Compound & Symmetry & System & Theory & Surface energy [J/m2] \\
\hline
orthorhombic Fe$_{6}$SiB$_{2}$ & Immm, orthorhombic & (101) slab & r2SCAN & 2.4 \\